DFT (r2SCAN) run on hexagonal calcium nickel antimonide CaNi6Sb4 (P-6m2, No. 187) finished: theoretical band gap = 0.00 eV
hybrid DFT (HSE06) run on trigonal barium indium titanium oxide Ba3InTi2O9 (P-3m1, No. 164) finished: theoretical band gap = 0.00 eV
hybrid DFT (HSE06) run on 12R-Rb2LiFeF6 (R-3m) finished: theoretical band gap = 4.84 eV
hybrid DFT (HSE06) run on monoclinic CuFeCm2O6 (P21/c, No. 14) finished: theoretical band gap = 1.60 eV
hybrid DFT (HSE06) run on orthorhombic barium yttrium scandium oxide Ba2YScO5 (Cmc21, No. 36) finished: theoretical band gap = 4.67 eV
DFT (r2SCAN) run on tetragonal Rb3GeF7 (P4/mbm, No. 127) finished: theoretical band gap = 5.67 eV
DFT (r2SCAN) run on rhombohedral Sc-Ni-Pt-Zn compound Sc4Ni2PtZn (R-3m, No. 166) finished: theoretical band gap = 0.00 eV
hybrid DFT (HSE06) run on tetragonal potassium copper gold bromide K2CuAuBr6 (I4/mmm, No. 139) finished: theoretical band gap = 0.61 eV
DFT (r2SCAN) run on hexagonal Cu-Al-Sn compound Cu6AlSn (P-6m2, No. 187) finished: theoretical band gap = 0.00 eV
hybrid DFT (HSE06) run on orthorhombic HfTe6Cl6 (Pbcm, No. 57) finished: theoretical band gap = 1.85 eV
r2SCAN+rVV10 run on monoclinic Ba4WN4I2 (P21, No. 4) finished: theoretical band gap = 2.85 eV
hybrid DFT (HSE06) run on monoclinic C13H9BrF5N (Pc, No. 7) finished: theoretical band gap = 4.87 eV
hybrid DFT (HSE06) run on BaIrN (P42/mmc) finished: theoretical band gap = 0.00 eV
hybrid DFT (HSE06) run on Mg3Ta2O8 (C2/c) finished: theoretical band gap = 6.26 eV
hybrid DFT (HSE06) run on Na3Y2MoO6 (C2/m) finished: theoretical band gap = 3.26 eV
hybrid DFT (HSE06) run on triclinic C15H15N3O3S (P-1, No. 2) finished: theoretical band gap = 4.15 eV
DFT (r2SCAN) run on orthorhombic erbium iron carbide ErFeC2 (Amm2, No. 38) (remark: 4f levels left out) finished: theoretical band gap = 0.00 eV
hybrid DFT (HSE06) run on monoclinic magnesium plutonium bromide MgPuBr4 (P2/m, No. 10) finished: theoretical band gap = 0.75 eV
hybrid DFT (HSE06) run on orthorhombic strontium silver iron oxide Sr3AgFe2O8 (Pmm2, No. 25) finished: theoretical band gap = 0.00 eV
DFT (r2SCAN) run on orthorhombic Mg-Cu-Ga compound Mg3Cu4Ga4 (Immm, No. 71) finished: theoretical band gap = 0.00 eV
hybrid DFT (HSE06) run on monoclinic C8H18N2NiO6 (P21, No. 4) finished: theoretical band gap = 5.75 eV
DFT (r2SCAN) run on cubic Ag-Zn compound AgZn7 (Fm-3m, No. 225) finished: theoretical band gap = 0.00 eV
hybrid DFT (HSE06) run on monoclinic barium zinc orthosilicate (BaZnSiO4) (Cm, No. 8) finished: theoretical band gap = 5.43 eV
DFT (r2SCAN) run on monoclinic lithium zirconium iridium oxide Li4ZrIrO6 (C2, No. 5) finished: theoretical band gap = 0.20 eV
hybrid DFT (HSE06) run on rhombohedral PbMn(SeO4)2 (R32, No. 155) finished: theoretical band gap = 4.19 eV
hybrid DFT (HSE06) run on monoclinic europium tin fluoride EuSnF7 (P21, No. 4) finished: theoretical band gap = 5.04 eV
hybrid DFT (HSE06) run on trigonal palladium(IV) oxide (PdO2) (P-3m1, No. 164) finished: theoretical band gap = 2.46 eV
DFT (r2SCAN) run on orthorhombic Y-Sc-Rh compound YSc3Rh2 (Pmc21, No. 26) finished: theoretical band gap = 0.00 eV
hybrid DFT (HSE06) run on CdSe (R3m) finished: theoretical band gap = 1.56 eV; vs lab value: CdSe (hexagonal, P63mc): band gap 1.74 eV
hybrid DFT (HSE06) run on AcNiH4 (P21/m) finished: theoretical band gap = 1.45 eV
DFT (r2SCAN) run on hexagonal Zr-Ni-Au-Al compound Zr3NiAu2Al3 (P-62m, No. 189) finished: theoretical band gap = 0.00 eV
hybrid DFT (HSE06) run on trigonal lithium yttrium palladium germanide LiYPd2Ge2 (P-3m1, No. 164) finished: theoretical band gap = 0.00 eV